crystal & system & functional & remark & lowest-formation-energy charge state with the Fermi level at the valence band edge of 4H-SiC [e] & q at E$_F$ = E$_{CBM}$ (4H-SiC) [e] \\
\hline
C dangling bond (backed by three Si) with added OH near the interface of SiO2 on the polar faces of 4H-SiC & interface 2 (SiO$_2$ on the carbon face, (000-1), of 4H-SiC), 0.9 Å into the 4H-SiC & HISS & one site in one model; shallow levels aren't counted; a lower structure may be missing & 1 & 0.00 \\